MgGa2SiN4 (I-42m) | r2SCAN | electric field gradient (EFG) Vzz at magnesium nuclei: 1.88 ×10²¹ V/m² | ηQ(Mg): 0.00 | Mg quadrupolar coupling magnitude: 9.05 MHz | highest-frequency Mg NQR line: 2.71 MHz | electric field gradient (EFG) Vzz at gallium nuclei: 1.06 ×10²¹ V/m² | ηQ(Ga): 0.00
Th2Ni17-type Lu2Fe17 (P63/mmc, hexagonal) | r2SCAN | closest Fe–Fe contact distance: 2.37 Å | minimum Lu–Fe interatomic distance: 2.91 Å